Simulation summary

r2SCAN predicts that Mn3Ga2Al2 (C2/m) has a states at the Fermi level per eV per atom of its element (Mn 3d) of 0.54, a states at the Fermi level per eV per atom of its element (Ga 4s) of 0.023, a states at the Fermi level per eV per atom of its element (Ga 4p) of 0.18 and a states at the Fermi level per eV per atom of its element (Al 3p) of 0.19.

r2SCAN predicts that ReY2C2 (Pnma) has a states at the Fermi level per eV per atom of its element (Y 4d) of 0.46, a states at the Fermi level per eV per atom of its element (Re 5d) of 0.44 and a states at the Fermi level per eV per atom of its element (C 2p) of 0.13.

r2SCAN predicts that Ru2ZrHf3 (P4/mmm) has a states at the Fermi level per eV per atom of its element (Hf 5d) of 0.52, a states at the Fermi level per eV per atom of its element (Zr 4d) of 0.85 and a states at the Fermi level per eV per atom of its element (Ru 4d) of 0.22.

r2SCAN predicts that Zn2Rh5GeB2 (P4/mbm) has a states at the Fermi level per eV per atom of its element (Rh 4d) of 0.33, a states at the Fermi level per eV per atom of its element (Zn 3d) of 0.004, a states at the Fermi level per eV per atom of its element (Ge 4s) of 0.004, a states at the Fermi level per eV per atom of its element (Ge 4p) of 0.11 and a states at the Fermi level per eV per atom of its element (B 2p) of 0.076.

r2SCAN predicts that AuAgCa2 (P21/m) has a states at the Fermi level per eV per atom of its element (Ca 3d) of 0.57, a states at the Fermi level per eV per atom of its element (Ag 4d) of 0.028 and a states at the Fermi level per eV per atom of its element (Au 5d) of 0.047.

r2SCAN predicts that Sr3Ge5 (P-62m) has a states at the Fermi level per eV per atom of its element (Sr 4d) of 0.41, a states at the Fermi level per eV per atom of its element (Ge 4s) of 0.019 and a states at the Fermi level per eV per atom of its element (Ge 4p) of 0.28.

r2SCAN predicts that Ti6IrBi2 (P-62m) has a states at the Fermi level per eV per atom of its element (Ti 3d) of 0.53, a states at the Fermi level per eV per atom of its element (Ir 5d) of 0.16, a states at the Fermi level per eV per atom of its element (Bi 6s) of 0.003 and a states at the Fermi level per eV per atom of its element (Bi 6p) of 0.038.

r2SCAN+rVV10 predicts that La2PS (Pmmn) has a states at the Fermi level per eV per atom of its element (La 5d) of 0.52, a states at the Fermi level per eV per atom of its element (La 4f) of 0.096, a states at the Fermi level per eV per atom of its element (P 3p) of 0.079 and a states at the Fermi level per eV per atom of its element (S 3p) of 0.048.